[r²SCAN] trigonal Pt2SSe3 (space group P3m1, trigonal) (remark: doubtful: it includes the strain energy of another functional's geometry): ΔH_f = -0.41 eV atom⁻¹
[PET-OMat-S (machine-learned potential)] Ni6GaSi2 (space group P-62m): ΔH_f = -0.44 eV atom⁻¹
[PBEsol] WNi4 (space group I4/m): ΔH_f = -0.13 eV atom⁻¹
[PBE] tetragonal LiLaHfZrO6 (space group I-4, tetragonal): ΔH_f = -3.20 eV atom⁻¹
[PBE+D3(BJ)] hexagonal ZrWS4 (space group P-6m2, hexagonal): ΔH_f = -1.14 eV atom⁻¹
[PBE] tetragonal RuFe2Pt (space group P4/mmm, tetragonal) (remark: not the ground state; doubtful: it relaxed to a cell whose proportions differ from the given one's by over 8%): ΔH_f = 0.08 eV atom⁻¹
[PBE] tetragonal NaSr4Fe10As10 (space group I4/m, tetragonal): ΔH_f = -0.48 eV atom⁻¹
[MACE-MPA-0 (machine-learned potential)] tetragonal KLuSn2O6 (space group P4/mmm, tetragonal): ΔH_f = -2.13 eV atom⁻¹